Formula & Symmetry & Theory & Remark & Result \\
\hline
CsAcSeS & P2/m, no. 10 & TASK & doubtful & hole effective mass (harmonic mean over directions) 0.869 m_0 \\
Sr2Ag2MgO2Se2 & I4/mmm, no. 139 & GGA-PBEsol & - & hole effective mass (harmonic mean over directions) 0.389 m_0; shear modulus (VRH average) 43.17 GPa; E_VRH 108.5 GPa; C11 145.8 GPa; C12 65.18 GPa \\
KAgSO4 & I-4, no. 82 & PBEsol+U+D3 & doubtful & hole effective mass (harmonic mean over directions) 6.419 m_0 \\
Sr2K2AsPO8 & Amm2, no. 38 & GGA-PBEsol & doubtful & hole effective mass (harmonic mean over directions) 5.187 m_0 \\
Ag2Sc4BiAsSe4 & C222, no. 21 & MS0 & doubtful & hole effective mass (harmonic mean over directions) 1.316 m_0 \\
P2S3 (diphosphorus trisulfide) & P-1, no. 2 & OFR2 & - & hole effective mass (harmonic mean over directions) 1.158 m_0 \\
K2Li2TiSe4 & C2/m, no. 12 & r²SCAN & doubtful & hole effective mass (harmonic mean over directions) 0.476 m_0 \\
CsBrF2 & P63/mmc, no. 194 & GGA-PBEsol & doubtful & hole effective mass (harmonic mean over directions) 3.311 m_0 \\